We ran HSE06-D3(BJ)//r2SCAN+rVV10 on the reaction Zr-O-H* + Zr(NMe2)4 → Zr-O-Zr(NMe2)3* + HNMe2 (next cycle's ligand exchange; following O-H* + ZrCl4 → O-ZrCl3* + HCl and then O-ZrCl3* + H2O → O-ZrCl2(OH)* + HCl and then O-ZrCl2(OH)* + H2O → O-ZrCl(OH)2* + HCl and then O-ZrCl(OH)2* + H2O → O-Zr(OH)3* + HCl; the grafted Zr is bonded to one O and one OH of the surface) on α-cristobalite SiO2(101) with a single-silanol surface concentration of 4.9 × 10¹⁴ cm⁻² (1.63 nm² cell) (remark: r2SCAN+rVV10 missed its lab check on barriers) and found that its activation energy E_a measured from the adsorbed state is 0.13 eV, its relative energy of the TS (separated reactants = 0) is -1.87 eV, its reverse barrier from the adsorbed products is 1.00 eV and its overall energy barrier including desorption (largest rise from any state to a subsequent one) is 1.34 eV.

When the reaction AlCH3(g) + H* → AlH(CH3)* (insertion in a surface bond) at a surface Al atom on H-covered AlN(0001) (H on three top atoms in four, 1.00 nm² cell) is calculated with rev-vdW-DF2//r2SCAN+rVV10 (remark: not checked against measurements), the E_a from the adsorbed state is 1.37 eV, the saddle-point energy relative to the separated reactants is -1.58 eV and the activation energy of the reverse reaction is 1.03 eV.

We ran r2SCAN+rVV10 on the etch step (*N)3Si(NH2) + HF(g) + NH3(g) → (*N)3SiF + NH3(g) + NH3(g) (HF replacing NH2, with NH3 as the proton's relay) on (10-10) surface of β-Si3N4 terminated by NH2 (4.5 nm⁻²) and NH (4.5 nm⁻²) (1.32 nm² cell) (remark: this method missed its lab check on barriers) and found that its E_a (from the adsorbed state) is 0.80 eV.

We ran r2SCAN+rVV10 on the reaction H2S → SH* + H* (dissociative adsorption) on bare monoclinic WO3(001) (1.08 nm² cell) (remark: this method missed its lab check on barriers) and found that its E_a from the adsorbed state is 0.95 eV, its saddle-point energy relative to the separated reactants is 0.07 eV, its activation energy of the reverse reaction is 0.01 eV and its overall activation energy, largest rise from any state to a later one is 0.95 eV.

When the ligand transfer F* + BCl3 → Cl* + BFCl2, which hands Cl to a top Sn atom (originally bonded to 6 F; already with 2 Cl in place of as many F) on (001) SnF4 surface (1.65 nm² cell) is calculated with RPBE//r2SCAN+rVV10 (remark: r2SCAN+rVV10 missed its lab check on barriers), the E_a from the adsorbed state is 0.77 eV, the transition-state energy vs. reactants at infinite separation is 0.91 eV and the reverse barrier from the adsorbed products is 0.27 eV.

We ran RPBE//r2SCAN+rVV10 on the reaction CH3* + H* → CH4(g) (recombinative desorption) at the two atoms of one dimer (Ge-CH3 and Sn-H) on otherwise clean Ge(001)-2×1 (2.56 nm² cell) (remark: r2SCAN+rVV10 missed its lab check on barriers; the surface rearranged as it relaxed) and found that its E_a is 1.59 eV and its reverse barrier from the adsorbed products is 1.67 eV.

When the etch step CF3I(g) → CF3 (on 1 In) + I (on 1 P) (CF3I breaking its C-I bond) on bare InP(110) (1.47 nm² cell) is calculated with rev-vdW-DF2//r2SCAN+rVV10 (remark: not checked against measurements), the E_a from the adsorbed state is 0.85 eV, the transition-state energy vs. reactants at infinite separation is 0.25 eV and the activation energy of the reverse reaction is 0.87 eV.

We ran r2SCAN+rVV10 on the reaction O-InEt2* + H2O → O-InEt(OH)* + C2H6 (co-reactant's ligand exchange; following O-H* + InEt3 → O-InEt2* + C2H6; the grafted In is bonded to two O of the surface) on OH-functionalized amorphous InGaZnO4 (6.9 groups/nm²) (1.16 nm² cell) (remark: this method missed its lab check on barriers; one patch of a glass that a learned potential made; other bonds change too; the barrier may be largely the molecule's release from another site) and found that its activation energy E_a measured from the adsorbed state is 1.30 eV, its relative energy of the TS (separated reactants = 0) is 0.36 eV and its reverse barrier from the adsorbed products is 1.41 eV.